delta1-MoN(11-20), slab thickness = 7.1 Å / r2SCAN meta-GGA / N(E) within ~0.2 eV of E_F: 0.601 states/eV per atom